## AgAu$_{5}$Zn$_{3}$ (P6$_{3}$/mcm, no. 193)
r²SCAN results
interband imaginary permittivity ε″ at 0.5 eV: 81
interband imaginary permittivity ε″ at 0.75 eV: 18
interband imaginary permittivity ε″ at 1 eV: 11
interband imaginary permittivity ε″ at 1.25 eV: 13
interband imaginary permittivity ε″ at 1.5 eV: 12
interband imaginary permittivity ε″ at 2 eV: 7.3